formula; case; theory; isotropic hyperfine parameter a for ¹⁷O [MHz]; oxygen-17 anisotropic hyperfine constant b, defined by A∥ = a + 2b [MHz]; ¹⁷O quadrupolar coupling constant C_Q [MHz]; net spin within the atom's Voronoi cell [electrons]
m-hafnium oxide; substitutional Fe on the Hf site, charge -1, spin 5/2, about C1 symmetry, nucleus: O with 1 Fe at 1.96 Å and 2 Hf at 2.02 to 2.11 Å, 1.96 Å from the atom with the most spin; PBEsol on HSE06 geometries; -13.5; -2.64; -1.31; 0.178